Calculated properties

## amorphous oxide with a metal composition of In:Ga:Zn = 10:1:1, In atom (bonded to 5 O; 3.84 Å from the defect) at interstitial H (charge +1; as a hydroxyl; nearest metals Ga at 2.4 Å, In at 2.6 Å, In at 2.9 Å, In at 3.1 Å and In at 3.3 Å)
LAK on r²SCAN geometries results
remark: such values missed their lab check, which had only other elements; a learned potential made the glass; includes a lasting rearrangement of the glass
¹¹⁵In quadrupolar coupling constant C_Q: 240 MHz

## InGaZnO4 with an amorphous structure, In atom (bonded to 6 O; 3.66 Å from the defect) at interstitial H (charge +1; as a hydroxyl; nearest metals Ga at 2.4 Å, In at 2.5 Å, In at 2.7 Å, In at 2.9 Å and In at 3.0 Å)
HSE06 on r²SCAN geometries results
remark: such values missed their lab check, which had only other elements; a learned potential made the glass
¹¹⁵In quadrupolar coupling constant C_Q: 175 MHz

## amorphous oxide with a metal composition of In:Ga:Zn = 3:1:2, In atom (bonded to 5 O; 2.79 Å from the defect) at interstitial H (charge -1; as H on metal; nearest metals In at 1.7 Å, Zn at 2.4 Å, Zn at 2.4 Å, Zn at 2.5 Å and In at 2.8 Å)
r2SCAN meta-GGA results
remark: such values missed their lab check, which had only other elements; a learned potential made the glass; usually not the lowest form at this charge
¹¹⁵In quadrupolar coupling constant C_Q: 215 MHz
asymmetry ηQ of the quadrupole coupling tensor: 0.70

## amorphous oxide with a metal composition of In:Ga:Zn = 2:1:1, In atom (bonded to 6 O and 1 H; to 6 O without the defect; 2.32 Å from the defect) at interstitial H (charge -1; as H on metal; nearest metals Ga at 1.5 Å, In at 2.3 Å, In at 2.9 Å, In at 3.1 Å and In at 3.3 Å)
HSE06 on r²SCAN geometries results
remark: such values missed their lab check, which had only other elements; a learned potential made the glass; usually not the lowest form at this charge; includes a lasting rearrangement of the glass
¹¹⁵In quadrupolar coupling constant C_Q: 177 MHz

## amorphous oxide with a metal composition of In:Ga:Zn = 4:2:3, In atom (bonded to 5 O; 3.80 Å from the defect) at an O vacancy (charge 0; the missing O was bonded to 3 In; nearest metals In at 1.5 Å, In at 2.1 Å, In at 2.5 Å, Zn at 2.8 Å and Zn at 3.3 Å)
HSE06 on r²SCAN geometries results
remark: such values missed their lab check, which had only other elements; a learned potential made the glass
¹¹⁵In quadrupolar coupling constant C_Q: -246 MHz

## In2O3 with an amorphous structure, In atom (bonded to 6 O; 2.54 Å from the defect) at interstitial H (charge -1; as H on metal; nearest metals In at 1.8 Å, In at 2.3 Å, In at 2.5 Å, In at 2.5 Å and In at 3.2 Å)
HSE06 on r²SCAN geometries results
remark: such values missed their lab check, which had only other elements; a learned potential made the glass; usually not the lowest form at this charge
¹¹⁵In quadrupolar coupling constant C_Q: 210 MHz

## amorphous In-Ga oxide (In:Ga = 1:1), In atom (bonded to 6 O at 2.13 to 2.32 Å), defect-free, quenched sample 4
LAK on r²SCAN geometries results
remark: such values missed their lab check, which had only other elements; a learned potential made the glass
¹¹⁵In quadrupolar coupling constant C_Q: -201 MHz

## amorphous oxide with a metal composition of In:Ga:Zn = 2:3:1, In atom (bonded to 6 O; to 5 O without the defect; 3.72 Å from the defect) at an O vacancy holding one H (charge -1; as H on metal; the missing O was bonded to 1 In and 2 Ga; nearest metals Ga at 1.6 Å, Ga at 2.2 Å, In at 2.5 Å, Ga at 2.7 Å and Ga at 3.5 Å)
r2SCAN meta-GGA results
remark: such values missed their lab check, which had only other elements; a learned potential made the glass; it may ionize in a larger cell; metals trap two of the electrons, and in HSE06 such forms are almost never as stable as charge +1
¹¹⁵In quadrupolar coupling constant C_Q: -105 MHz
asymmetry ηQ of the quadrupole coupling tensor: 0.86

## amorphous oxide with a metal composition of In:Ga:Zn = 1:1:2, In atom (bonded to 4 O; to 5 O without the defect; 2.63 Å from the defect) at an O vacancy holding one H (charge +1; as H on metal; the missing O was bonded to 3 In and 1 Zn; nearest metals Zn at 1.9 Å, In at 2.2 Å, In at 2.3 Å, In at 2.7 Å and Zn at 3.6 Å)
LAK on r²SCAN geometries results
remark: such values missed their lab check, which had only other elements; a learned potential made the glass; includes a lasting rearrangement of the glass
¹¹⁵In quadrupolar coupling constant C_Q: -350 MHz

## amorphous oxide with a metal composition of In:Ga:Zn = 1:2:1, In atom (bonded to 5 O; 3.40 Å from the defect) at an O vacancy holding two H (charge 0; as two H on metals; the missing O was bonded to 1 Ga and 3 Zn; nearest metals Zn at 1.7 Å, Zn at 1.9 Å, Zn at 1.9 Å, Ga at 2.4 Å and In at 3.5 Å)
LAK on r²SCAN geometries results
remark: such values missed their lab check, which had only other elements; a learned potential made the glass; includes a lasting rearrangement of the glass
¹¹⁵In quadrupolar coupling constant C_Q: 101 MHz

## amorphous oxide with a metal composition of In:Ga:Zn = 2:2:1, In atom (bonded to 6 O; to 5 O without the defect; 3.31 Å from the defect) at interstitial H (charge -1; as H on metal; nearest metals In at 1.8 Å, In at 2.0 Å, Ga at 2.8 Å, In at 3.1 Å and Zn at 3.2 Å)
LAK on r²SCAN geometries results
remark: such values missed their lab check, which had only other elements; a learned potential made the glass; usually not the lowest form at this charge
¹¹⁵In quadrupolar coupling constant C_Q: -260 MHz

## amorphous In-Zn oxide (In:Zn = 1:1), In atom (bonded to 6 O; 3.89 Å from the defect) at an O vacancy (charge 0; the missing O was bonded to 1 In and 3 Zn; nearest metals In at 1.7 Å, Zn at 1.7 Å, Zn at 1.7 Å, Zn at 2.6 Å and Zn at 3.3 Å)
r2SCAN meta-GGA results
remark: such values missed their lab check, which had only other elements; a learned potential made the glass
¹¹⁵In quadrupolar coupling constant C_Q: -164 MHz
asymmetry ηQ of the quadrupole coupling tensor: 0.82

## amorphous oxide with a metal composition of In:Ga:Zn = 5:1:3, In atom (bonded to 6 O; 2.96 Å from the defect) at interstitial H (charge -1; as a hydroxyl; nearest metals Zn at 2.6 Å, In at 2.6 Å, Zn at 3.0 Å, In at 3.0 Å and In at 3.2 Å)
r2SCAN meta-GGA results
remark: such values missed their lab check, which had only other elements; a learned potential made the glass; it may ionize in a larger cell; metals trap two of the electrons, and in HSE06 such forms are almost never as stable as charge +1; includes a lasting rearrangement of the glass
¹¹⁵In quadrupolar coupling constant C_Q: 268 MHz
asymmetry ηQ of the quadrupole coupling tensor: 0.40

## amorphous In-Ga oxide (In:Ga = 3:1), In atom (bonded to 6 O at 2.05 to 2.34 Å), defect-free, quenched sample 2
LAK on r²SCAN geometries results
remark: such values missed their lab check, which had only other elements; a learned potential made the glass
¹¹⁵In quadrupolar coupling constant C_Q: 140 MHz

## amorphous In-Zn oxide (In:Zn = 5:1), In atom (bonded to 5 O; 2.66 Å from the defect) at interstitial H (charge -1; as a hydroxyl; nearest metals In at 2.4 Å, In at 2.7 Å, In at 2.7 Å, In at 2.7 Å and In at 2.8 Å)
LAK on r²SCAN geometries results
remark: such values missed their lab check, which had only other elements; a learned potential made the glass; it may ionize in a larger cell; metals trap two of the electrons, and in HSE06 such forms are almost never as stable as charge +1; the sign means little, as η is near 1
¹¹⁵In quadrupolar coupling constant C_Q: -79 MHz

## amorphous oxide with a metal composition of In:Ga:Zn = 4:1:1, In atom (bonded to 5 O; to 6 O without the defect; 2.85 Å from the defect) at an O vacancy holding one H (charge -1; as H on metal; the missing O was bonded to 3 In and 1 Zn; nearest metals Ga at 1.7 Å, In at 1.7 Å, In at 2.5 Å, In at 2.9 Å and Zn at 3.2 Å)
r2SCAN meta-GGA results
remark: such values missed their lab check, which had only other elements; a learned potential made the glass; metals trap two of the electrons, and in HSE06 such forms are almost never as stable as charge +1
¹¹⁵In quadrupolar coupling constant C_Q: 284 MHz
asymmetry ηQ of the quadrupole coupling tensor: 0.87

## amorphous oxide of In and Zn in the atomic ratio 1:3, In atom (bonded to 6 O; to 5 O without the defect; 3.05 Å from the defect) at an O vacancy holding one H (charge -1; as H on metal; the missing O was bonded to 3 In and 1 Zn; nearest metals In at 1.7 Å, Zn at 2.0 Å, Zn at 2.2 Å, Zn at 2.7 Å and Zn at 3.0 Å)
r2SCAN meta-GGA results
remark: such values missed their lab check, which had only other elements; a learned potential made the glass; it may ionize in a larger cell; metals trap two of the electrons, and in HSE06 such forms are almost never as stable as charge +1
¹¹⁵In quadrupolar coupling constant C_Q: 271 MHz
asymmetry ηQ of the quadrupole coupling tensor: 0.55

## amorphous oxide of In and Zn in the atomic ratio 1:5, In atom (bonded to 4 O and 1 H; to 5 O without the defect; 1.94 Å from the defect) at an O vacancy holding two H (charge 0; as two H on metals; the missing O was bonded to 1 In and 3 Zn; nearest metals Zn at 2.0 Å, Zn at 2.1 Å, In at 2.4 Å, Zn at 2.6 Å and Zn at 2.6 Å)
r2SCAN meta-GGA results
remark: such values missed their lab check, which had only other elements; a learned potential made the glass
¹¹⁵In quadrupolar coupling constant C_Q: 174 MHz
asymmetry ηQ of the quadrupole coupling tensor: 0.77

## amorphous oxide with a metal composition of In:Ga:Zn = 3:1:1, In atom (bonded to 5 O at 2.05 to 2.28 Å), defect-free quenched configuration #3
r2SCAN meta-GGA results
remark: such values missed their lab check, which had only other elements; a learned potential made the glass; the sign means little, as η is near 1
¹¹⁵In quadrupolar coupling constant C_Q: -232 MHz
asymmetry ηQ of the quadrupole coupling tensor: 0.95

## amorphous oxide with a metal composition of In:Ga:Zn = 5:1:6, In atom (bonded to 5 O; to 6 O without the defect; 2.41 Å from the defect) at an O vacancy (charge +2; the missing O was bonded to 2 In and 2 Zn; nearest metals Zn at 2.3 Å, In at 2.4 Å, Zn at 2.5 Å, In at 2.6 Å and Zn at 3.0 Å)
HSE06 on r²SCAN geometries results
remark: such values missed their lab check, which had only other elements; a learned potential made the glass
¹¹⁵In quadrupolar coupling constant C_Q: 197 MHz